DFT results

initially bare a-InGaZnO4 with 7.7 HBr adsorbed per nm², in-plane supercell area: 1.16 nm2 by r2SCAN+rVV10 (remark: a rebuilt layer, which a real surface needn't reach; one patch of a glass that a learned potential made) → mean Bader charge before modification of surface Ga bonded to 1 Br of the added atoms 1.92 e, avg. Bader partial charge, surface Ga carrying 1 added Br, after modification 1.81 e, d_bb(Ga–O), mean over intact back bonds, before modification, surface Ga bonded to 1 added Br 1.859 Å, mean bond distance from surface Ga carrying 1 added Br to its back-bonded O neighbors, intact bonds, after modification 1.900 Å
the reaction Ru(C6H6)(chd)* → Ru(cyclo[CH2CHCHCHCHCH])(C6H6)* + H* on Ru(0001), chd: 1,3-cyclohexadiene by rev-vdW-DF2 → d_TS(C-H), breaking bond 1.57 Å, imaginary frequency of the transition state (magnitude, rigid slab) 874 cm^-1, net QTAIM charge on the adsorbate in the transition state -0.02 e, ΔZPE‡ (forward) -0.15 eV
gas-phase oxidative addition Ru(tmm)(CO)2 + CH3CH2I → Ru(C2H5)(tmm)I(CO)2, tmm: trimethylenemethane by ωB97M-V//ωB97X-D3(BJ) (remark: this method missed its lab check on activation energies; backside and radical paths weren't searched) → ΔH‡ (298 K, singlet path, vs. separated reactants) 60.0 kJ/mol
amorphous In-Zn oxide (In:Zn = 5:1), O atom (bonded to 4 In at 2.09 to 2.28 Å), defect-free, quenched sample 2 by LAK on r2SCAN geometries (remark: such values missed their lab check; a learned potential made the glass; the sign means little, as η is near 1) → nuclear quadrupole coupling constant C_Q of ¹⁷O -2.87 MHz
CH2OH(a) → HCHO(a) + H(a) on the Rh(211) facet by harmonic transition-state theory on optB88-vdW//rev-vdW-DF2 (remark: the same calculation in rev-vdW-DF2 missed its lab check on barriers) → 200 °C forward rate constant, log10(k/s⁻¹) 8.2, 300 °C forward rate constant, log10(k/s⁻¹) 9.0, 400 °C forward rate constant, log10(k/s⁻¹) 9.6, 300 °C reverse rate constant per site at unit coverages, log10(k/s⁻¹) 5.4
reaction Ti(N(CH3)2)N* + H* → TiN* + HN(CH3)2* on N/Ti-terminated TiN(100) by harmonic transition-state theory on rev-vdW-DF2 (remark: this method missed its lab check on barriers; the saddle is only one stage's, and another may be higher; DFT didn't follow the whole path) → common logarithm of the rate constant of the forward reaction in s⁻¹ per site, at 200 °C and unit coverages 0.1, common logarithm of the rate constant of the forward reaction in s⁻¹ per site, at 300 °C and unit coverages 2.4, common logarithm of the rate constant of the forward reaction in s⁻¹ per site, at 400 °C and unit coverages 4.0, 300 °C reverse rate constant per site at unit coverages, log10(k/s⁻¹) 9.0
wurtzite GaN with Dy on 16.7% of the cation sites, stress-free, one quasi-random Ga40Dy8N48 cell, single domain by r2SCAN+rVV10 (remark: not checked against measurements) → elastic stiffness C11 288 GPa, elastic stiffness C12 134 GPa, elastic stiffness C13 114 GPa, elastic stiffness C33 288 GPa, elastic stiffness C44 76 GPa
polar o-Hf0.5Zr0.5O2 co-doped with cation-site Gd (3.12%) and anion-site F (1.56%), zero pressure, single Zr16Hf15GdO63F SQS realization, lowest switching path found with all atoms free to move independently, 32 f.u. by r2SCAN (remark: not checked against measurements) → switching barrier E_b 59.0 meV per formula unit